Within r²SCAN, ZnO (P63mc) at a doping level of 1.2×10²¹ cm⁻³ (2.78% substitution of Zn by Bi) (neutral dopants in a periodic supercell, undoped r2SCAN lattice parameters) (remark: not checked against measurements) is found to have a Δ_SOC(EF − EC) for the undoped host with rigid bands at the same electron concentration n of 0.001 eV.
BAs (F-43m) with C on 3.12% of the As sites (1.1×10²¹ cm⁻³) (periodic array of neutral dopants, at the undoped r2SCAN lattice) was studied in r²SCAN (remark: not checked against measurements), where its (E_VBM − EF)_SOC − (E_VBM − EF)_noSOC for the rigid-band pristine host with the same number of holes equals 0.064 eV.
La-substituted ZnO (P63mc, Zn-site dopant fraction 1.39%, dopant density 5.9×10²⁰ cm⁻³) (neutral dopants in a periodic supercell, undoped r2SCAN lattice parameters) was studied in r²SCAN (remark: not checked against measurements), where its Δ_SOC(EF − EC) for the undoped host with rigid bands at the same electron concentration n equals 0.000 eV.
Within r²SCAN, ZnO (P63mc) at a doping level of 1.2×10²¹ cm⁻³ (2.78% substitution of Zn by As) (periodic array of neutral dopants, at the undoped r2SCAN lattice, site symmetry m) (remark: not checked against measurements; another form is close in energy, and other methods may prefer it) is found to have a Δ_SOC(EF − EC) for the undoped host with rigid bands at the same electron concentration n of 0.001 eV.